Q: What does HSEsol+SOC give for a two-dimensional (2D) nanosheet of Sn₃HfS₄Se₄ (#8) (1-layer)?
A: The ionization potential is 6.7 eV.

Task: estimate the HSE06 result for CoScCs₂Br₆(101̄0) (#164) (19.7 Å thick film).
Answer: ionization potential 4.2 eV

Task: estimate the r2SCAN+rVV10 result for double perovskite RuNiLa₂O₆(0 1 0) (8.5 Å thick film).
Answer: ionization potential 4.5 eV

Task: estimate the r²SCAN result for the (110) surface of Fr4HfTe4 (I-42m) (21.9 Å film).
Answer: ionization potential 4.0 eV

Task: estimate the vdW-DF3-opt1 result for ZnCaPH(112̄0) (#166) (9.9 Å thick film).
Answer: ionization potential 4.2 eV

Task: estimate the rev-vdW-DF2 result for the (001) surface of LuBiO4 (P2/c) (10.8 Å film).
Answer: ionization potential 7.5 eV

Task: estimate the r2SCAN+rVV10 result for a two-dimensional (2D) nanosheet of Ge₂ZrF₈ (#12) (1-layer).
Answer: ionization potential 7.3 eV

Task: estimate the HSE12s result for Zn₃CdS₃Te(0 1 0) (#8) (4.0 Å thick film).
Answer: ionization potential 6.7 eV